{"compound": "CeCoSi2", "space_group": "Cmcm, No. 63", "method": "PBEsol, quasi-harmonic to first order", "mean linear thermal expansion from 300 to 1000 K by PBEsol [10⁻⁶/K]": 10.5, "mean linear thermal expansion at 300 K by PBEsol [10⁻⁶/K]": 9.3, "mean Grüneisen parameter at 300 K by PBEsol": 1.57, "thermal pressure coefficient at 300 K by PBEsol [MPa/K]": 3.67}
{"compound": "Ru2NbAl", "space_group": "Fm-3m, No. 225", "method": "PBEsol, quasi-harmonic to first order", "mean linear thermal expansion from 300 to 1000 K by PBEsol [10⁻⁶/K]": 6.6, "mean linear thermal expansion at 300 K by PBEsol [10⁻⁶/K]": 6.2, "mean Grüneisen parameter at 300 K by PBEsol": 1.75}